Computed values

compound & symmetry & functional & D$_{calc}$ [g/cm^3] & average distance from each atom to its closest neighbor [Å] & lattice constant a [Å] & unit-cell parameter c [Å] & average distance from the Ti site to its 6 nearest neighbors [Å] \\
\hline
Nb2Ti3S2Se8 & P3m1 & r2SCAN+rVV10 & 5.280 & 2.536 & 3.497 & 30.45 & 2.525 \\